Simulation summary

## Sc3Ti4ReN8 (Cm)
DFT (r2SCAN) results
remark: with spin-orbit coupling
signed distance to the hull of all other phases (positive above): 51 meV/atom

## Sr5O4Te (Cmmm)
DFT (r2SCAN) results
signed distance to the hull of all other phases (positive above): 64 meV/atom

## tetragonal B2 Ba2 N2 Pd1 Rh1 (P4̄m2)
DFT (r2SCAN) results
signed distance to the hull of all other phases (positive above): 91 meV/atom
density of states at the Fermi level: 0.13 per eV per atom

## Zr2N2Te (I4/mmm)
r²SCAN+rVV10 results
signed distance to the hull of all other phases (positive above): 76 meV/atom

## Cs3RbPtTe (Pmn21)
r²SCAN+rVV10 results
remark: with spin-orbit coupling
signed distance to the hull of all other phases (positive above): 51 meV/atom

## tetragonal Bi31 Gd1 O16 Se32 (P4mm)
r²SCAN+rVV10 results
signed distance to the hull of all other phases (positive above): 55 meV/atom
cohesive energy E_c: 3.49 eV atom⁻¹

## rhombohedral Ni15 O56 Pb1 Tl1 Y15 (R3̄m)
r²SCAN+U results
signed distance to the hull of all other phases (positive above): 70 meV/atom

## orthorhombic disodium tungstate (Cmcm)
DFT (r2SCAN) results
signed distance to the hull of all other phases (positive above): 45 meV/atom

## monoclinic O12 Si5 Ti1 (C2)
DFT (r2SCAN) results
signed distance to the hull of all other phases (positive above): 33 meV/atom

## monoclinic Al3 Ba4 F1 N2 O17 Si1 Sr4 Y4 (Cm)
DFT (r2SCAN) results
signed distance to the hull of all other phases (positive above): 55 meV/atom

## triclinic Ge17 Mg14 N32 (P1)
DFT (r2SCAN) results
signed distance to the hull of all other phases (positive above): 32 meV/atom

## cubic Bi1 O6 Y3 (Ia3̄)
DFT (r2SCAN) results
remark: with spin-orbit coupling
signed distance to the hull of all other phases (positive above): 51 meV/atom

## monoclinic Co3 S5 Tl1 (C2/m)
r²SCAN+rVV10 results
remark: with spin-orbit coupling
signed distance to the hull of all other phases (positive above): 31 meV/atom

## orthorhombic Hf1 Ir5 Ti2 (Amm2)
DFT (r2SCAN) results
signed distance to the hull of all other phases (positive above): 1 meV/atom
density of states at the Fermi level: 0.48 per eV per atom

## cubic Bi1 Sn6 Te8 Tl1 (Fm3̄m)
r²SCAN+rVV10 results
signed distance to the hull of all other phases (positive above): 9 meV/atom

## hexagonal B3 In2 Ir6 Pb1 (P6̄2m)
DFT (r2SCAN) results
remark: with spin-orbit coupling
signed distance to the hull of all other phases (positive above): 42 meV/atom

## cubic ordered NbPtIn₀.₇₅Ga₀.₂₅ (P4̄3m)
r²SCAN+rVV10 results
signed distance to the hull of all other phases (positive above): 44 meV/atom

## Ba20OTe19 (P-1)
r²SCAN+rVV10 results
signed distance to the hull of all other phases (positive above): 41 meV/atom

## Zn4Be3H4Te5 (P1)
r²SCAN+rVV10 results
signed distance to the hull of all other phases (positive above): 22 meV/atom

## orthorhombic Bi1 O3 Sb1 (Imma)
DFT (r2SCAN) results
remark: with spin-orbit coupling
signed distance to the hull of all other phases (positive above): 61 meV/atom

## cubic Bi1 Mg1 Pt1 (F4̄3m)
r²SCAN+rVV10 results
remark: with spin-orbit coupling
signed distance to the hull of all other phases (positive above): 55 meV/atom

## tetragonal Ca1 Se2 Sn1 (I4₁/amd)
r²SCAN+rVV10 results
remark: with spin-orbit coupling
signed distance to the hull of all other phases (positive above): 41 meV/atom

## triclinic Cu16 Li1 O32 Y7 (P1)
hybrid DFT (HSE06) results
signed distance to the hull of all other phases (positive above): 48 meV/atom

## Zr5Cd4SnB8 (P3m1)
DFT (r2SCAN) results
signed distance to the hull of all other phases (positive above): 61 meV/atom
density of states at the Fermi level: 0.22 per eV per atom